First-principles data

- CuP2Se [Pbca]: r2SCAN+rVV10 single-crystal elastic constant C44 18.9 GPa, single-crystal elastic constant C55 12.7 GPa, single-crystal elastic constant C66 39.6 GPa
- SrZnPF [P4/nmm]: GW (G₀W₀@r2SCAN) renormalisation factor Z at the valence-band maximum 0.77, CBM quasiparticle weight Z 0.80, computed electronic band gap E_g with SOC included 2.01 eV, computed minimum direct band gap with spin-orbit coupling 2.01 eV
- triclinic C₆H₆CeNO₈S [P1̄]: r2SCAN+rVV10 computed energy gap 0.60 eV
- monoclinic NaK₂BP₂ [C2/m]: r2SCAN+rVV10 density-of-states mass of conduction electrons 2.7 m₀, N_C (300 K) 1.1e+20 cm⁻³, ΔE to next CB 0.21 eV, effective mass (holes) 1.8 m₀, m_dh* 2.5 m₀, N_v at 300 K 9.9e+19 cm⁻³
- triclinic C₁₄H₁₂Cl₂OS [P1]: r2SCAN+rVV10 convex hull distance ΔE_hull 207 meV per atom, cohesion energy 4.90 eV atom⁻¹, ρ_calc 1.53 g cm⁻³
- Ba5Sr2Au [Cmc21]: DFT (r2SCAN) Sr–Au nearest-neighbor distance 3.40 angstrom, Ba–Au nearest-neighbor distance 3.42 angstrom, shortest Ba–Ba distance 4.17 angstrom
- rhombohedral Zn₄Au₂Mg [R3̄m]: DFT (r2SCAN) electric field gradient V_zz at Mg -0.25 ×10²¹ V/m², (V_xx − V_yy)/V_zz at the Mg site 0.00, magnitude of the Mg quadrupole coupling constant 1.21 MHz, frequency of the uppermost Mg NQR line 0.362 MHz
- tetragonal GaSc₅S₄ [I4/m]: DFT (r2SCAN) Sc 3d PDOS at E_F (states/eV/Sc atom) 0.55, Ga 4s PDOS at E_F (states/eV/Ga atom) 0.004, Ga 4p PDOS at E_F (states/eV/Ga atom) 0.22, S 3p PDOS at E_F (states/eV/S atom) 0.053